When the (100) facet of Fe4 Ni1 [C2/m] (17.2 Å film) is calculated with DFT-PBEsol, the net magnetization is 2.1 μB/atom.